compound  space group  case  theory  remark  result  experiment
Ga3P2As  Imm2, no. 44  (010) face, 5.8 Å film  GGA-PBEsol  -  E_surf 0.91 J/m²  -
AlPS2Se2  P-4, no. 81  neutral Al_P defect, 24-atom cell  PBE+D3(BJ)  -  average outward displacement of the defect's nearest neighbors 0.164 Å; maximum host-atom displacement 0.194 Å  -
W2MoS3Se3  Cm, no. 8  -  optB86b-vdW  -  orientationally averaged effective hole mass (harmonic average) 0.738 mₑ  -
Pd2GeSi  P2_1/m, no. 11  -  MACE-MPA-0 (machine-learned potential)  -  volume per atom 15.5 Å^3/atom  -
HfTiO4  P2_1/m, no. 11  (010) face, 3.6 Å film  MACE-MPA-0 (machine-learned potential)  -  E_surf 0.42 J/m²  -
CuBr2  C2/m, no. 12  sheet, 3 layers  PBEsol+D3(BJ)  -  WF 5.78 eV  -
CdZnSnO4  Imma  neutral O vacancy (next to 2 Cd, 1 Sn and 1 Zn), 28-atom cell, from the pure elements  MACE-MPA-0 (machine-learned potential)  -  ΔEf 3.60 eV  -
PdAu  P-6m2, no. 187  (11-20) face, 5.6 Å film  PET-OMat-S (machine-learned potential)  -  E_surf 1.23 J/m²  -
Ni  Fm-3m  -  GGA-PBEsol  doubtful  magnetic moment per atom 0.61 Bohr magnetons per atom  saturation moment per atom = 0.61 μB (fcc, 0 K)
Ga2TeSe  -  sheet  GGA-PBE  -  calculated largest energy gap near the Fermi level 1.248 eV; calculated E_gap (HOMO-LUMO) 1.248 eV  -
Ta3Nb2C5  R-3m, no. 166  Hf_Nb defect, 16.7% Hf  GGA-PBEsol  -  lattice parameter a 3.147 Å; c lattice constant 38.64 Å; average bond length at the dopant site (6 nearest neighbors) 2.251 Å; ΔV_atom/V_atom 0.661 %  -
MgCd3Se2Te2  P3m1, no. 156  (11-20) face, 9.0 Å film  GGA-PBE  -  EA 3.95 eV  -
Sb2STe2  R3m, no. 160  sheet, 1 layer  PBE+D3(BJ)  -  calculated minimum direct band gap 0.889 eV  -
BaSr3F8  C2/m, no. 12  -  GGA-PBEsol  -  heat of formation -3.91 eV per atom  -
beta-Mg2Si  -  -  GGA-PBEsol  -  heat of formation -0.16 eV per atom  formation enthalpy = -63.59 kJ/mol (cubic)
Si3N4  -  (0001) film, about 7 Å thick, with Sb for the outermost N  GGA-PBEsol  -  ⟨dNN⟩ 1.794 Å; separation of the outermost nuclei along the surface normal 8.591 Å; nearest-neighbour distance from a substitution site to the rest of the slab 2.906 Å  -